Calculated properties

Calculations on LuTeAt (Pmmn, No. 59) with r2SCAN+rVV10 yield a m_e*[100] of 0.46 m_0, an electron m* (∥ b) of 0.58 m_0 and an electron m* (∥ c) of 1.1 m_0. Calculations on Ba2(O2)F2 (C2/m, No. 12) with r2SCAN meta-GGA yield an elastic constant C11 of 113 GPa, an elastic constant C12 of 50.0 GPa, an elastic constant C13 of 48.9 GPa, an elastic constant C22 of 99.0 GPa, an elastic constant C23 of 47.6 GPa and an elastic constant C33 of 104 GPa. With r2SCAN meta-GGA, we obtain for Mg14ZnGa (P-6m2, No. 187) an occupation n_3d per Zn atom of 10, a centroid of the occupied Zn 3d PDOS (E_F = 0) of -7.40 eV, an occupation n_4s per Ga atom of 1.8, a centroid of the occupied Ga 4s PDOS (E_F = 0) of -6.08 eV, an occupation n_4p per Ga atom of 3.6 and a centroid of the occupied Ga 4p PDOS (E_F = 0) of -2.65 eV. Calculations on ScVRh4Ga2 (P4/mmm, No. 123) with r2SCAN meta-GGA yield an intensity reflection coefficient at 450 nm of 43 %, an intensity reflection coefficient at 550 nm of 48 %, an intensity reflection coefficient at 633 nm of 52 % and an intensity reflection coefficient at 650 nm of 52 %. Calculations on CaZnAsI (R-3m, No. 166) with r2SCAN+rVV10 yield an electron effective mass in the ab plane of 0.11 m_0. With r2SCAN meta-GGA, we obtain for MnNiIrAl (F-43m, No. 216) a B_0 of 200 GPa. Calculations on Au6In2Si (R-3m, No. 166) with r2SCAN meta-GGA yield an interband contribution to ε_2 at 0.5 eV of 92, an interband contribution to ε_2 at 0.75 eV of 63, an interband contribution to ε_2 at 1 eV of 53, an interband contribution to ε_2 at 1.25 eV of 46, an interband contribution to ε_2 at 1.5 eV of 38 and an interband contribution to ε_2 at 2 eV of 19. Calculations on CuNi6S8 (R-3, No. 148) with r2SCAN meta-GGA yield a Curie point T_c of 83 K, a mean-field ordering temperature of 100 K, a Weiss temperature θ_W of 100 K and a magnon band width of 197 meV. Calculations on Rb3H2(BH4) (Cmc2_1, No. 36) with r2SCAN meta-GGA yield a conduction-band density-of-states effective mass of 2.1 m_0, an electron effective density of states (Nc) at room temperature of 7.5e+19 cm⁻³, an energy difference between the first and second conduction bands of 0.32 eV, a hole mass of 4.1 m_0, a valence band DOS mass of 4.8 m_0 and a N_V (300 K) of 2.7e+20 cm⁻³. With r2SCAN meta-GGA, we obtain for Ti3NbC2As2 (P3m1, No. 156) an unscreened Drude plasma frequency ħω_p of 3.07 eV, a lowest bulk plasmon energy of 20.86 eV, a percentage of solar radiation absorbed by an opaque slab of 47 %, a T_vis of a 10 nm film of 26 %, a spectral width of the hyperbolic regime of 0.00 eV and an absorptive part ε_2 of the interband dielectric function averaged from 800 to 2500 nm of 33. Calculations on RbK2Na3Br6 (C2/m, No. 12) with r2SCAN+rVV10 yield a distance between the nearest sodium and bromine atoms of 2.97 Å, a distance between the nearest potassium and bromine atoms of 3.24 Å and a distance between the nearest rubidium and bromine atoms of 3.31 Å. Calculations on SrRhSb (P2_1/c, No. 14) with HSE06 hybrid DFT yield a calculated VBM–CBM gap of 0.0 eV.